Simulation summary

crystal	system	theory	remark	result
a Ge vacancy near the interface of pseudomorphic Si0.5Ge0.5 on Si(001)	7.8 Å into the Si0.5Ge0.5 from interface 1, at a site bonded to 2 Ge + 2 Si	DFT-HSE06	one site in one model	net spin moment (charge state -1) 1 μB; shortest distance across the vacancy, Si-Si (charge state -1) 2.81 Å; largest Hirshfeld spin of one atom, on Ge (charge state -1) 0.18 μB
hydrogen interstitial (H_i) in the vicinity of the Si(001)–SiO$_2$ interface (structural model 2)	7.3 Å into Si from interface 1, 2 Si bonds at q = +1, 1 Si bonds at q = -1	DFT-HSE06	one site in one model; its depth differs with its charge	net spin moment (charge state -1) 0.00 μB; length of the H atom's shortest bond, to Si (charge state -1) 1.713 Å; intrinsic atomic orbital (IAO) charge of the H atom (charge state -1) -0.25 e
C on Se's site in free-standing monolayer 1T-ZrSe2	-	DFT-HSE06	a carrier spreads over the cell; such sites, shapes and spins missed their lab check	net spin moment (charge -1) 1 μB; distance from the C atom to its nearest neighbour, Zr (charge -1) 2.07 Å; Bader charge of the C atom (charge -1) -1.66 e
a vacancy of Se beside a vacancy of Se in the same plane in free-standing monolayer 1T-PtSe2	-	DFT-HSE06	such sites, shapes and spins missed their lab check	net spin moment (charge +2) 0.0 μB; net spin moment (charge +1) 1 μB; net spin moment (charge 0) 0.0 μB; net spin moment (charge -1) 1 μB
O vacancy in the vicinity of the a-InGaZnO$_4$/a-SiO$_2$ interface	layer: amorphous InGaZnO$_4$, distance from interface 1: 6.4 Å, bonded atoms: 1 Ga + 1 In + 1 Zn	DFT-HSE06	one site in one model	net spin moment (charge state +1) 1 μB; shortest distance across the vacancy, Ga-Zn (charge state +1) 2.94 Å; largest Hirshfeld spin of one atom, on Ga (charge state +1) 0.32 μB
N vacancy with added S near the interface of SiO2 on Si3N4	at a depth of 1.1 Å in amorphous SiO$_2$ from interface 1	DFT-HSE06	one site in one model	net spin moment (charge state 0) 1 μB; length of the S atom's shortest bond, to Si (charge state 0) 2.067 Å; intrinsic atomic orbital (IAO) charge of the S atom (charge state 0) -0.44 e; largest Hirshfeld spin of one atom, on Si (charge state 0) 0.51 μB
a C dangling bond (backed by three Si) near the interface of SiO2 on 4H-SiC(11-20)	0.9 Å into the 4H-SiC from interface 2	DFT-HSE06	one site in one model	net spin moment (charge state -1) 0.00 μB; length of the C atom's shortest bond, to Si (charge state -1) 1.791 Å; intrinsic atomic orbital (IAO) charge of the C atom (charge state -1) -1.22 e
O vacancy plus added NH near the interface between amorphous HfO$_2$ and the amorphous InGaZn$_4$O$_7$ beneath it	at a depth of 0.2 Å in amorphous HfO$_2$ from interface 1	DFT-HSE06	one site in one model; the passivant doesn't stay bonded at the defect	net spin moment (charge state +1) 1 μB; largest Hirshfeld spin of one atom, on N (charge state +1) 0.75 μB
H interstitial near the o-Hf$_{0.5}$Zr$_{0.5}$O$_2$(100)/a-SiO$_2$ interface	host a-SiO$_2$, depth from interface 2: 2.7 Å, bonded neighbors: 1 O at q = +1, 1 Si and 1 Zr at q = -1	DFT-HSE06	one site in one model	net spin moment (charge state 0) 1 μB; intrinsic atomic orbital (IAO) charge of the H atom (charge state 0) 0.01 e; largest Hirshfeld spin of one atom, on H (charge state 0) 0.90 μB
an N vacancy with added O near the interface of Al2O3 on GaN(0001)	1.5 Å into the GaN from interface 1, the Ga face, (0001), of GaN against Al2O3	DFT-HSE06	one site in one model	net spin moment (charge state 0) 1 μB; length of the O atom's shortest bond, to Ga (charge state 0) 1.901 Å; intrinsic atomic orbital (IAO) charge of the O atom (charge state 0) -0.73 e; largest Hirshfeld spin of one atom, on Ga (charge state 0) 0.31 μB
complex of one oxygen vacancy and 2 hydrogen atoms near the a-Al$_2$O$_3$/a-InGaZnO$_4$ interface	at a depth of 5.1 Å in amorphous Al$_2$O$_3$ from interface 2	DFT-HSE06	one site in one model; the passivant doesn't stay bonded at the defect	net spin moment (charge state +4) 0.00 μB
Mo-site In in free-standing 2H-MoTe$_2$ single layer	-	DFT-HSE06	may be a broken-symmetry spin state; such sites, shapes and spins missed their lab check	net spin moment (charge -2) 1 μB
Cr atom occupying the N lattice site of a freestanding h-BN single layer	-	DFT-HSE06	the spin is unsure; such sites, shapes and spins missed their lab check	net spin moment (charge +1) 4 μB
amorphous Si$_2$N$_2$O with one added Ga atom	net charge 0, mean of per-cell minimum-energy sites	DFT-r2SCAN	a learned potential made the glass; the guest binds to a flaw of the glass in some cells; an electronic state is unsure	net spin moment 1 μB
Se-site Mo in free-standing 2H-MoSe$_2$ single layer	-	DFT-HSE06	may be a broken-symmetry spin state; such sites, shapes and spins missed their lab check	net spin moment (charge -1) 3 μB
Mo-on-S substitutional defect in suspended monolayer 2H-MoS$_2$ subjected to 4% equibiaxial tension	-	DFT-HSE06	such sites, shapes and spins missed their lab check	net spin moment (charge +1) 1 μB; net spin moment (charge 0) 0.0 μB
O adatom on a freestanding 1T-phase ZrS$_2$ monolayer	-	DFT-HSE06	the same atoms are lower as another defect; such sites, shapes and spins missed their lab check	net spin moment (charge -2) 0.0 μB; distance from the O atom to its nearest neighbour, Zr (charge -2) 1.75 Å; height of the O atom above the sheet's outer atomic plane (charge -2) 1.36 Å; Bader charge of the O atom (charge -2) -1.01 e
•Si≡Si_3 centre near the interface of Si(001)/SiO$_2$/ZrO$_2$	0.7 Å deep in Si, interface 4, bottom Si(001)/SiO$_2$ interface	DFT-HSE06	one site in one model	net spin moment (charge state +1) 0.00 μB; length of the Si atom's shortest bond, to Si (charge state +1) 2.282 Å; intrinsic atomic orbital (IAO) charge of the Si atom (charge state +1) 0.21 e
S-for-P substitution in suspended monolayer black phosphorus	-	DFT-HSE06	such sites, shapes and spins missed their lab check	net spin moment (charge +1) 0.0 μB; distance from the S atom to its nearest neighbour, P (charge +1) 2.19 Å; Bader charge of the S atom (charge +1) -0.58 e; net spin moment (charge 0) 1 μB; distance from the S atom to its nearest neighbour, P (charge 0) 2.14 Å; Bader charge of the S atom (charge 0) -0.64 e
O vacancy in the vicinity of the a-In$_3$GaZn$_2$O$_8$/a-HfO$_2$ interface	d = 3.4 Å from interface 1 into a-HfO$_2$, local coordination 3 × Hf	DFT-HSE06	one site in one model	net spin moment (charge state 0) 0.00 μB; shortest distance across the vacancy, Hf-Hf (charge state 0) 3.17 Å
Se-site C in free-standing 2H-WSe$_2$ single layer	-	DFT-HSE06	such sites, shapes and spins missed their lab check	net spin moment (charge 0) 0.0 μB; distance from the C atom to its nearest neighbour, W (charge 0) 2.02 Å; Bader charge of the C atom (charge 0) -1.08 e; net spin moment (charge -1) 1 μB; distance from the C atom to its nearest neighbour, W (charge -1) 2.03 Å; Bader charge of the C atom (charge -1) -1.13 e
near-interface Ge dangling bond with two Si and one Ge back-bonds at SiO$_2$ on strain-relaxed Si$_{0.75}$Ge$_{0.25}$(001)	distance from interface 1 into the Si$_{0.75}$Ge$_{0.25}$: 0.9 Å	DFT-HSE06	one site in one model	net spin moment (charge state 0) 1 μB; length of the Ge atom's shortest bond, to Si (charge state 0) 2.399 Å; intrinsic atomic orbital (IAO) charge of the Ge atom (charge state 0) -0.11 e; largest Hirshfeld spin of one atom, on Ge (charge state 0) 0.60 μB
Si dangling bond (Si_2O≡Si•) near the interface of the HfO$_2$/SiO$_2$ stack with Si(001) (model 2)	distance from interface 1 0.6 Å, within Si, upper (001) face adjoining SiO$_2$	DFT-HSE06	one site in one model	net spin moment (charge state 0) 1 μB; length of the Si atom's shortest bond, to O (charge state 0) 1.653 Å; intrinsic atomic orbital (IAO) charge of the Si atom (charge state 0) 0.52 e; largest Hirshfeld spin of one atom, on Si (charge state 0) 0.59 μB
O vacancy with added N near the amorphous Al$_2$O$_3$/amorphous InGa$_3$Zn$_2$O$_8$ interface	at a depth of 0.3 Å in amorphous InGa$_3$Zn$_2$O$_8$ from interface 1	DFT-HSE06	one site in one model	net spin moment (charge state +2) 1 μB; length of the N atom's shortest bond, to O (charge state +2) 1.327 Å; intrinsic atomic orbital (IAO) charge of the N atom (charge state +2) -0.38 e; largest Hirshfeld spin of one atom, on N (charge state +2) 0.58 μB
Ru on Pt's site in free-standing monolayer 1T-PtS2	-	DFT-HSE06	such sites, shapes and spins missed their lab check	net spin moment (charge +1) 3 μB; distance from the Ru atom to its nearest neighbour, S (charge +1) 2.34 Å; Bader charge of the Ru atom (charge +1) 1.06 e; net spin moment (charge 0) 2 μB; distance from the Ru atom to its nearest neighbour, S (charge 0) 2.38 Å; Bader charge of the Ru atom (charge 0) 1.03 e
individual N atom on an unsupported graphene layer without defects	as landed	RPBE-D3(0) on r2SCAN+rVV10 geometries	-	net spin moment 1 μB
vacant N site near the interface of Si$_3$N$_4$ on both polar faces of Al$_{0.25}$Ga$_{0.75}$N	2.3 Å inside the a-Si$_3$N$_4$ layer, measured from interface 2 with the N-face (000$\bar{1}$) of Al$_{0.25}$Ga$_{0.75}$N, site bonded to 3 Si atoms	DFT-HSE06	one site in one model; the defect moves or rebonds away from this site	net spin moment (charge state -2) 1 μB; shortest distance across the vacancy, Si-Si (charge state -2) 2.70 Å; largest Hirshfeld spin of one atom, on Si (charge state -2) 0.41 μB
one O2 molecule on free-standing monolayer 1H-WS2 with two S vacancies, one in each face and as close as they can be	in its physisorption well	RPBE-D3(0) on r2SCAN+rVV10 geometries	the molecule can also react with the sheet	net spin moment 2 μB
N on O's site with added H near the interface of amorphous Al2O3 on bixbyite In2O3(001)	2.5 Å into the bixbyite In2O3 from interface 1	DFT-HSE06	one site in one model; the passivant doesn't stay bonded at the defect	net spin moment (charge state +2) 0.00 μB
an adatom of Pt on free-standing monolayer arsenene (buckled honeycomb)	-	DFT-HSE06	the same atoms are lower as another defect; such sites, shapes and spins missed their lab check	net spin moment (charge -2) 0.0 μB; distance from the Pt atom to its nearest neighbour, As (charge -2) 2.50 Å; Bader charge of the Pt atom (charge -2) -0.42 e
one Br atom on free-standing monolayer h-BN with a four-atom hole (one N and its three neighbours) whose 6 rim atoms are replaced by O	at the saddle point for passage through the sheet	rev-vdW-DF2 on r2SCAN+rVV10 geometries	-	net spin moment 1 μB
(O$_2$)_Se in free-standing monolayer InSe	-	DFT-HSE06	such sites, shapes and spins missed their lab check	net spin moment (charge +2) 0.0 μB; net spin moment (charge +1) 1 μB; net spin moment (charge 0) 0.0 μB; net spin moment (charge -1) 1 μB; net spin moment (charge -2) 0.0 μB